Calculated properties

PET-OMAD-S (machine-learned potential) run on rhombohedral In2Ga2PSb3 (R3m) finished: C44 = 19.16 GPa, ν (Hill average) = 0.306, empirical Vickers hardness estimate = 3.167 GPa, isotropic aggregate V_P = 3.720 km s⁻¹, transverse acoustic velocity v_T in polycrystalline form = 1.965 km s⁻¹, Debye temperature derived from elastic moduli = 212.3 K
MACE-MPA-0 (machine-learned potential) run on trigonal Ga5AlAs5Bi (P3m1) finished: C44 = 21.68 GPa, ν (Hill average) = 0.308, isotropic aggregate V_P = 4.154 km s⁻¹, transverse acoustic velocity v_T in polycrystalline form = 2.189 km s⁻¹, Debye temperature derived from elastic moduli = 249.1 K